First-principles data

Task: estimate the SOGGA result for Cs2RbAsF6 (space group Fm-3m).
Answer: lowest optical phonon at the zone centre (negative if imaginary) -49.27 cm⁻¹, mean electronic relative permittivity 2.516, long-wavelength refractive index (mean over directions) 1.586 and birefringence (extraordinary less ordinary index) 0.000

Task: estimate the DFT (PBEsol) result for LaZrPd2Ge2 (space group P-3m1) (on the lattice of LaZrNi2Ge2).
Answer: lowest optical phonon at the zone centre (negative if imaginary) -77.28 cm⁻¹

Task: estimate the GFN1-xTB (tight binding) result for PbSi3CGe3 (space group Pmm2) (+3.6% biaxial strain in the (100) plane).
Answer: lowest optical phonon at the zone centre (negative if imaginary) 59.93 cm⁻¹

Task: estimate the DFT (PBEsol) result for NaSr2LaSe4 (space group P2/m).
Answer: lowest optical phonon at the zone centre (negative if imaginary) 60.99 cm⁻¹, mean electronic relative permittivity 5.878 and long-wavelength refractive index (mean over directions) 2.425

Q: What does HSE06 hybrid DFT give for delta-Pd2Al3 (P = 3 GPa)?
A: The lowest optical phonon at the zone centre (negative if imaginary) is 154.8 cm⁻¹.

Task: estimate the HSE06 hybrid DFT result for ZrRhAu2 (space group P4/mmm).
Answer: lowest optical phonon at the zone centre (negative if imaginary) 85.32 cm⁻¹

Task: estimate the SevenNet-l3i5 (machine-learned potential) result for CsIrTe2 (space group R-3m).
Answer: lowest optical phonon at the zone centre (negative if imaginary) 45.61 cm⁻¹

Task: estimate the PET-OMat-S+D3(BJ) (machine-learned potential) result for Sb2S2Se (space group R-3m).
Answer: lowest optical phonon at the zone centre (negative if imaginary) 55.59 cm⁻¹

Task: estimate the DFT (PBEsol) result for anticotunnite lithium sulfide ((100) in-plane biaxial strain of -1%).
Answer: lowest optical phonon at the zone centre (negative if imaginary) 97.45 cm⁻¹, mean electronic relative permittivity 4.588 and long-wavelength refractive index (mean over directions) 2.142

Task: estimate the PET-OMat-S (machine-learned potential) result for ordered MgScMo0.5W0.5O4 (space group C2/m) (remark: not the ground state; doubtful: it relaxed to a cell whose proportions differ from the given one's by over 8%).
Answer: lowest optical phonon at the zone centre (negative if imaginary) 115.4 cm⁻¹

Task: estimate the DFT (PBEsol) result for CaTa2O6 (calcium metatantalate) (space group P4/mmm).
Answer: lowest optical phonon at the zone centre (negative if imaginary) -38.29 cm⁻¹, mean electronic relative permittivity 5.226, long-wavelength refractive index (mean over directions) 2.286 and birefringence (extraordinary less ordinary index) -0.002

Task: estimate the DFT (PBEsol) result for Cd4MnSe2Te3 (space group Imm2) (remark: not the ground state).
Answer: lowest optical phonon at the zone centre (negative if imaginary) 28.22 cm⁻¹

Q: What does DFT (PBEsol) give for Cd3As2O8 (space group P-1)?
A: The lowest optical phonon at the zone centre (negative if imaginary) is -38.55 cm⁻¹.

Task: estimate the optB88-vdW result for WF5 (tungsten pentafluoride) (space group C2/c).
Answer: lowest optical phonon at the zone centre (negative if imaginary) 69.44 cm⁻¹

Task: estimate the MACE-MPA-0 (machine-learned potential) result for ordered IrGa0.5Al0.5 (space group P4/mmm).
Answer: lowest optical phonon at the zone centre (negative if imaginary) 88.40 cm⁻¹

Task: estimate the HSE06+D3(BJ) result for ordered In0.75Ga0.25Se0.75S0.25 (space group R3m) (P = 3 GPa).
Answer: lowest optical phonon at the zone centre (negative if imaginary) 30.71 cm⁻¹

Q: What does HSE06 hybrid DFT give for BSi2As (space group I-42d) (P = 4.5 GPa)?
A: The lowest optical phonon at the zone centre (negative if imaginary) is 154.7 cm⁻¹.

Task: estimate the DFT (PBEsol) result for ordered BeTe0.25Se0.75 (space group Amm2).
Answer: lowest optical phonon at the zone centre (negative if imaginary) 32.62 cm⁻¹, mean electronic relative permittivity 6.269 and long-wavelength refractive index (mean over directions) 2.504

Task: estimate the PET-MAD-S 1.6 (machine-learned potential) result for MgPd5 (space group Cmmm) ((001) in-plane biaxial strain of +1.2%).
Answer: lowest optical phonon at the zone centre (negative if imaginary) 107.7 cm⁻¹

Task: estimate the r2SCAN meta-GGA result for AgIr7 (space group P4/mmm).
Answer: lowest optical phonon at the zone centre (negative if imaginary) 51.75 cm⁻¹

Task: estimate the r2SCAN meta-GGA result for FeIr2Cd3 (space group P4/mmm) (remark: not the ground state).
Answer: lowest optical phonon at the zone centre (negative if imaginary) 75.29 cm⁻¹

Q: What does DFT (PBEsol) give for Ba2CrSbO6 (space group Fm-3m) ((111) in-plane biaxial strain of -0.75%)?
A: The lowest optical phonon at the zone centre (negative if imaginary) is -63.56 cm⁻¹.

Task: estimate the PET-MAD-S 1.6 (machine-learned potential) result for CsRbLi4I6 (space group C2/m).
Answer: lowest optical phonon at the zone centre (negative if imaginary) -70.31 cm⁻¹

Q: What does PET-MAD-S 1.6 (machine-learned potential) give for NaBa2TlI6 (space group R3)?
A: The lowest optical phonon at the zone centre (negative if imaginary) is 19.13 cm⁻¹.